{"compound": "initially bare AlN(10-10) surface at HCl coverage of 1.1 nm⁻²", "system": "reaction HCl(g) → HCl(surface, split or whole), 0.93 nm² cell", "method": "r2SCAN+rVV10", "remark": "not checked against measurements", "mean reaction energy (from zero up to this coverage) [eV]": -3.50}
{"compound": "hydrogen-terminated Si(001)-2×1 surface with SB steps in the rebonded configuration", "system": "reaction BH3(g) + H* → BH2* + H2(g) (exchange with a surface group; the two bonds swap partners) at a surface Si atom that is rebonded to a step, 4.73 nm² cell", "method": "RPBE//r2SCAN+rVV10", "remark": "not checked against measurements; a higher saddle may lie on the way; the saddle covers only a later part of the step", "activation barrier (from the adsorbed state) [eV]": 0.58, "transition-state energy (relative to the separated reactants) [eV]": 0.09}
{"compound": "surface-chlorinated monoclinic HfO2(-111) (Cl coverage: 9.2 atoms/nm²)", "system": "reaction Hf(dmae)* + 3 Cl* → Hf vacancy + HfCl3(dmae)(g) (dmae = 2-dimethylaminoethoxide) at a top Hf atom (originally bonded to 4 O and 3 Cl), 1.31 nm² cell", "method": "ωB97M-V//r2SCAN+rVV10", "remark": "not checked against measurements; includes the strain of a crowded layer; may include a rearrangement of the surface", "desorption energy of the etch product [eV]": 2.29}
{"compound": "gaseous Pt(OH)2", "system": "name: dihydroxoplatinum", "method": "ωB97M-V//ωB97X-D3(BJ)", "Pt 6s share of the extra electron's orbital in the relaxed anion [%]": 50, "Pt 5d share of the extra electron's orbital in the relaxed anion [%]": 44, "O 2p share of the extra electron's orbital in the relaxed anion [%]": 5, "root-mean-square radius of the extra electron's orbital in the relaxed anion [Å]": 1.5}